Simulation summary

Calculations on a surface Si atom (bonded to 3 Co and 2 Si, and to O of the adsorbate; level with the adsorbate-free surface's top heavy atom) beside reacted SOCl2 (split into OS (on Co and Si) and 2 × Cl (on Co and Si)) on CoSi2(111) (bare, Si-Co-Si termination) (coverage 0.91 per nm²) with r2SCAN+rVV10 (remark: other products may be lower) yield a shortest Si–Co bond length of 2.25 angstrom, a length of the longest silicon–cobalt bond of 2.30 angstrom, a shortest Si-Si bond distance of 2.52 angstrom, a length of the longest silicon–silicon bond of 2.59 angstrom and a substrate–adsorbate bond distance d(Si–O) of 1.72 angstrom.